DFT results

ordered CsSrBr0.5Cl2.5 [I4/mmm]
functional: SevenNet-0 (machine-learned potential)
frequency of the lowest Γ-point optical mode (negative values denote imaginary frequencies): -46.60 cm⁻¹

CeNi4Ge [Cmmm]
functional: optB86b-vdW
remark: doubtful: it includes the strain energy of another functional's geometry
formation energy from the elements: -0.49 eV per atom

Cs2LiOs2O6 [R-3]
functional: DFT-LDA
electronic DOS in a window of about ±0.4 eV centered on the Fermi energy: 0.658 states/eV per atom
spin polarisation of the electronic states near the Fermi level: 3.17 %
maximum site-projected spin moment: 0.132 μ_B

Mn2Al2PbSn [P4mm]
functional: MACE-MPA-0 (machine-learned potential)
volume per atom: 18.4 Å³ per atom

GeBiSbTe4 [R-3m], under 2 GPa pressure
functional: r²SCAN+rVV10
volume per atom: 30.2 Å³ per atom

sodium iron trifluoride [Cmcm], (010) biaxial strain, ε = +0.5%
functional: MACE-MPA-0 (machine-learned potential)
E(ε) − E(0): 0.185 meV/atom
average in-plane stress (tensile positive): 0.461 GPa

Li2SbNbO6 [R-3], +1% axial strain in the [11-20] direction
functional: DFT (PBEsol)
E(ε) − E(0): 0.701 meV/atom
uniaxial stress σ (positive in tension): 2.174 GPa

SnSiGeO6 [P1], (001) biaxial strain, ε = -1.5%
functional: HSE06@PBE
computed band gap: 4.92 eV